monoclinic (P21/c) Hf0.5Zr0.5O2 with Cd on 9.38% of the cation sites and compensating vacancies on 4.69% of the O sites, stress-free, one quasi-random Zr15Hf14Cd3O61 cell by r²SCAN+rVV10 => angle between the a and c axes of the monoclinic cell (β) 98.4 °, average volume per cation 34.93 Å^3
monoclinic Hf₀.₅Zr₀.₅O₂ (P21/c) with Ca on 3.12% of its metal sites, 1.56% of its O sites vacant as charge compensation and an extra 3.12% vacant without it, fully relaxed, single Zr₁₆Hf₁₅CaO₆₁ SQS by r²SCAN+rVV10 => angle between the a and c axes of the monoclinic cell (β) 99.0 °, average volume per cation 34.73 Å^3
monoclinic (P21/c) HfO2 with Sr on 6.25% of the cation sites and compensating vacancies on 3.12% of the O sites, stress-free, one quasi-random Hf30Sr2O62 cell by r²SCAN+rVV10 => angle between the a and c axes of the monoclinic cell (β) 98.4 °, average volume per cation 34.92 Å^3
monoclinic (P21/c) HfO₂ where La and Ce occupy 12.5% and 6.25% of the cation sites and compensating vacancies occupy 3.12% of the O sites, fully relaxed, single Hf₂₆La₄Ce₂O₆₂ SQS by r²SCAN+rVV10 => angle between the a and c axes of the monoclinic cell (β) 97.7 °, average volume per cation 36.03 Å^3
monoclinic (P21/c) Hf0.5Zr0.5O2 with Te on 3.12% of the cation sites, stress-free, one quasi-random Zr16Hf15TeO64 cell by r²SCAN+rVV10 => angle between the a and c axes of the monoclinic cell (β) 99.2 °, average volume per cation 34.88 Å^3
monoclinic (P21/c) HfO2 with Gd on 3.12% of the cation sites and Ta on 3.12% of the cation sites, stress-free, one quasi-random Hf30GdTaO64 cell by r²SCAN+rVV10 => angle between the a and c axes of the monoclinic cell (β) 99.2 °, average volume per cation 34.36 Å^3
Ce-doped monoclinic HfO₂ (P21/c) with 6.25% of cation sites substituted, polar-phase (001) in-plane lattice, ε_∥ = -1%, this phase in its lowest-energy epitaxial orientation, single quasirandom Hf₃₀Ce₂O₆₄ supercell by r²SCAN+rVV10 => angle between the a and c axes of the monoclinic cell (β) 98.2 °, average volume per cation 34.15 Å^3, average in-plane stress (positive = tensile, negative = compressive) -5.3 GPa
monoclinic (P21/c) ZrO2 with Be on 9.38% of the cation sites and compensating vacancies on 4.69% of the O sites, stress-free, one quasi-random Zr29Be3O61 cell by r²SCAN+rVV10 => angle between the a and c axes of the monoclinic cell (β) 99.0 °, average volume per cation 34.96 Å^3
Sm-doped monoclinic Hf₀.₅Zr₀.₅O₂ (P21/c) with Sm on 6.25% of cation sites and charge-compensating vacancies on 1.56% of O sites, fully relaxed, single Hf₁₅Zr₁₅Sm₂O₆₃ SQS by r²SCAN+rVV10 => angle between the a and c axes of the monoclinic cell (β) 99.1 °, average volume per cation 35.34 Å^3
Pb-doped monoclinic Hf₀.₅Zr₀.₅O₂ (P21/c) with Pb on 9.38% of cation sites and charge-compensating vacancies on 4.69% of O sites, fully relaxed, single Zr₁₅Hf₁₄Pb₃O₆₁ SQS by r²SCAN+rVV10 => angle between the a and c axes of the monoclinic cell (β) 97.3 °, average volume per cation 35.24 Å^3
Sn-doped monoclinic HfO₂ (P21/c) with 3.12% of cation sites doped and uncompensated O vacancies on 3.12% of O sites, fully relaxed, single Hf₃₁SnO₆₂ SQS by r²SCAN+rVV10 => angle between the a and c axes of the monoclinic cell (β) 99.2 °, average volume per cation 34.27 Å^3
monoclinic (P21/c) ZrO2 with Ca on 3.12% of the cation sites and compensating vacancies on 1.56% of the O sites, stress-free, one quasi-random Zr31CaO63 cell by r²SCAN+rVV10 => angle between the a and c axes of the monoclinic cell (β) 99.3 °, average volume per cation 35.24 Å^3
Co-doped monoclinic Hf₀.₅Zr₀.₅O₂ (P21/c) with Co on 3.12% of cation sites and charge-compensating vacancies on 1.56% of O sites, fully relaxed, single Zr₁₆Hf₁₅CoO₆₃ SQS by r²SCAN+rVV10 => angle between the a and c axes of the monoclinic cell (β) 99.4 °, average volume per cation 34.62 Å^3, net spin magnetization per simulation cell (FM initial moments) 3 μ_B
monoclinic (P21/c) HfO2 with Y on 6.25% of the cation sites, compensating vacancies on 1.56% of the O sites and uncompensated vacancies on 3.12% of the O sites, stress-free, one quasi-random Hf30Y2O61 cell by r²SCAN+rVV10 => angle between the a and c axes of the monoclinic cell (β) 99.0 °, average volume per cation 34.49 Å^3
Nd-doped monoclinic ZrO₂ (P21/c) with Nd on 6.25% of cation sites and charge-compensating vacancies on 1.56% of O sites, polar-phase (001) in-plane lattice, ε_∥ = +2%, this phase in its lowest-energy epitaxial orientation, single quasirandom Zr₃₀Nd₂O₆₃ supercell by r²SCAN+rVV10 => angle between the a and c axes of the monoclinic cell (β) 99.2 °, average volume per cation 35.81 Å^3, average in-plane stress (positive = tensile, negative = compressive) -0.1 GPa
monoclinic (P21/c) HfO₂ where Y and Gd occupy 3.12% and 3.12% of the cation sites and compensating vacancies occupy 1.56% of the O sites, fully relaxed, single Hf₃₀YGdO₆₃ SQS by r²SCAN+rVV10 => angle between the a and c axes of the monoclinic cell (β) 99.1 °, average volume per cation 34.64 Å^3
Sc-doped monoclinic HfO₂ (P21/c) with Sc on 12.5% of cation sites and charge-compensating vacancies on 3.12% of O sites, polar-phase (001) in-plane lattice, ε_∥ = -2%, this phase in its lowest-energy epitaxial orientation, single quasirandom Hf₂₈Sc₄O₆₂ supercell by r²SCAN+rVV10 => angle between the a and c axes of the monoclinic cell (β) 98.1 °, average volume per cation 33.25 Å^3, average in-plane stress (positive = tensile, negative = compressive) -10.1 GPa
monoclinic (P21/c) HfO2 with Sc on 6.25% of the cation sites and compensating vacancies on 1.56% of the O sites, clamped to the polar phase's (001) plane at -2% biaxial strain, in its own lowest orientation, one quasi-random Hf30Sc2O63 cell by r²SCAN+rVV10 => angle between the a and c axes of the monoclinic cell (β) 98.1 °, average volume per cation 33.25 Å^3, average in-plane stress (positive = tensile, negative = compressive) -10.0 GPa
baddeleyite-type ZrO₂ (P21/c) containing compensating V_O on 3.12% of the O sublattice and 12.5% Y (cation basis) that fills in turn neighboring cation planes whose normal is the polar phase's b axis, Zr₂₈Y₄O₆₂ supercell, zero stress by r²SCAN+rVV10 => angle between the a and c axes of the monoclinic cell (β) 98.7 °, average volume per cation 35.62 Å^3
monoclinic (P21/c) Hf0.5Zr0.5O2 with Ce on 6.25% of the cation sites, clamped to the polar phase's (001) plane at +1% biaxial strain, in its own lowest orientation, one quasi-random Hf15Zr15Ce2O64 cell by r²SCAN+rVV10 => angle between the a and c axes of the monoclinic cell (β) 98.8 °, average volume per cation 35.27 Å^3, average in-plane stress (positive = tensile, negative = compressive) 3.2 GPa
Y-doped monoclinic HfO₂ (P21/c) with Y on 6.25% of cation sites and charge-compensating vacancies on 1.56% of O sites, polar-phase (001) in-plane lattice, ε_∥ = 0%, this phase in its lowest-energy epitaxial orientation, single quasirandom Hf₃₀Y₂O₆₃ supercell by r²SCAN+rVV10 => angle between the a and c axes of the monoclinic cell (β) 98.6 °, average volume per cation 34.36 Å^3, average in-plane stress (positive = tensile, negative = compressive) -0.9 GPa
monoclinic (P21/c) ZrO2 with Sn on 3.12% of the cation sites and uncompensated vacancies on 3.12% of the O sites, stress-free, one quasi-random Zr31SnO62 cell by r²SCAN+rVV10 => angle between the a and c axes of the monoclinic cell (β) 99.2 °, average volume per cation 35.11 Å^3
monoclinic (P21/c) ZrO2 with Ce on 6.25% of the cation sites, clamped to the polar phase's (001) plane at -3% biaxial strain, in its own lowest orientation, one quasi-random Zr30Ce2O64 cell by r²SCAN+rVV10 (remark: the monoclinic phase is strongly distorted) => angle between the a and c axes of the monoclinic cell (β) 98.3 °, average volume per cation 34.35 Å^3, average in-plane stress (positive = tensile, negative = compressive) -11.8 GPa
monoclinic (P21/c) ZrO2 with Mo on 6.25% of the cation sites and compensating vacancies on 3.12% of the cation sites, stress-free, one quasi-random Zr29Mo2O64 cell by r²SCAN+rVV10 => angle between the a and c axes of the monoclinic cell (β) 99.2 °, average volume per cation 34.67 Å^3